Q: What does DD-RSH-CAM give for wurtzite-derived Mg₂PN₃ (+2% (100) biaxial strain)?
A: The computed minimum vertical band gap is 6.735 eV.